Simulation summary

clean (100) face of TiN versus amorphous Si3N4 carrying 4.3 NH2 and 4.3 NH groups per square nanometer, initial uptake of tricarbonyl(2,3-dimethylbutadiene)ruthenium after the inhibitor bis(dimethylamino)dimethylsilane (100 Pa; a full layer wherever it stays), precursor at 10 Pa by transition-state theory on rev-vdW-DF2//r2SCAN+rVV10 (no better than guessing on published processes) (remark: this method missed its lab check on sticking probabilities; first steps on ideal surfaces, not a film's selectivity; one patch of a glass that a learned potential made; the limits are for a further step that takes 1 s or no time; the slab has a lower form; this approach missed its lab check on selectivity; uptake on TiN(100) is rough) -> lower bound on log10 of the TiN(100):Si3N4 uptake-rate ratio at 150 °C 15.7, lower bound on log10 of the TiN(100):Si3N4 uptake-rate ratio at 250 °C 12.1, lower bound on log10 of the TiN(100):Si3N4 uptake-rate ratio at 350 °C 9.7, upper bound of the log10 uptake-rate ratio of TiN(100) to Si3N4 at 150 °C 17.1, upper bound of the log10 uptake-rate ratio of TiN(100) to Si3N4 at 250 °C 13.4, upper bound of the log10 uptake-rate ratio of TiN(100) to Si3N4 at 350 °C 10.9